Calculated properties

ωB97X-D3(BJ) predicts that the gas-phase silylation reaction Sn(N(CH3)2)4 + SiH4 → Sn(N(CH3)2)3(SiH3) + HN(CH3)2 has a r(Sn–Si) for the bond formed in the first product of 2.54 Å, a Mayer bond order of the first product's new tin–silicon bond of 0.92, a Hirshfeld charge q(Sn) in the first product of 0.52 e, a H–N internuclear separation for the new bond in the second-listed product of 1.01 Å and a Mayer bond index for the H-N bond formed in the second product of 0.98.